Computed values

a-InGaZnO (In:Ga:Zn = 1:1:2) with one O atom replaced by F, at an O site originally bonded to Ga at 1.79 Å, Ga at 1.85 Å, Zn at 1.94 Å
functional: HSE06 (relaxed in HSE06)
remark: a learned potential made the glass; not checked against measurements; one site in one model; it settled at another place or with other bonds
Fermi level, counted upwards from the conduction band minimum, at which the ion takes two electrons and parts into a neutral O vacancy and a distant ion (charge +1): 0.13 eV

Cl on O's site in amorphous In-Ga-Zn oxide (In:Ga:Zn = 2:3:1), at an O site originally bonded to Ga at 1.84 Å, Ga at 1.87 Å, In at 2.07 Å
functional: HSE06
remark: a learned potential made the glass; not checked against measurements; one site in one model; includes a lasting rearrangement of the glass
Fermi level, counted upwards from the conduction band minimum, at which the ion takes two electrons and parts into a neutral O vacancy and a distant ion (charge +1): -0.03 eV

a-InGaZnO (In:Ga:Zn = 1:4:1) with one O atom replaced by Cl, at an O site originally bonded to Ga at 1.83 Å, Ga at 1.92 Å, Ga at 2.15 Å
functional: HSE06 (relaxed in HSE06)
remark: a learned potential made the glass; not checked against measurements; one site in one model
Fermi level, counted upwards from the conduction band minimum, at which the ion takes two electrons and parts into a neutral O vacancy and a distant ion (charge +1): 0.41 eV

F on O's site in amorphous In-Ga oxide (In:Ga = 2:1), at an O site originally bonded to Ga at 1.87 Å, Ga at 1.89 Å, In at 2.41 Å, In at 2.47 Å
functional: HISS
remark: a learned potential made the glass; not checked against measurements; one site in one model; includes a lasting rearrangement of the glass
Fermi level, counted upwards from the conduction band minimum, at which the ion takes two electrons and parts into a neutral O vacancy and a distant ion (charge +1): 0.74 eV

a-InGaZnO (In:Ga:Zn = 5:1:6) with one O atom replaced by F, at an O site originally bonded to In at 2.14 Å, In at 2.20 Å, In at 2.21 Å
functional: HISS
remark: a learned potential made the glass; not checked against measurements; one site in one model
Fermi level, counted upwards from the conduction band minimum, at which the ion takes two electrons and parts into a neutral O vacancy and a distant ion (charge +1): 0.29 eV

Cl on O's site in amorphous Ga-Zn oxide (Ga:Zn = 1:1), at an O site originally bonded to Ga at 1.79 Å, Zn at 1.90 Å, Zn at 1.95 Å
functional: HSE06
remark: a learned potential made the glass; not checked against measurements; one site in one model
Fermi level, counted upwards from the conduction band minimum, at which the ion takes two electrons and parts into a neutral O vacancy and a distant ion (charge +1): -0.37 eV

F on O's site in amorphous InGaZnO4 of low density (5.24 g/cm³), mean over sites
functional: HSE06 (relaxed in HSE06)
remark: a learned potential made the glass; not checked against measurements
Fermi level, counted upwards from the conduction band minimum, at which the ion takes two electrons and parts into a neutral O vacancy and a distant ion (charge +1): 0.38 eV

a-InGaZnO (In:Ga:Zn = 5:1:3) with one O atom replaced by F, at an O site originally bonded to Zn at 2.06 Å, In at 2.09 Å, In at 2.12 Å, In at 2.46 Å
functional: HISS
remark: a learned potential made the glass; not checked against measurements; one site in one model
Fermi level, counted upwards from the conduction band minimum, at which the ion takes two electrons and parts into a neutral O vacancy and a distant ion (charge +1): 0.69 eV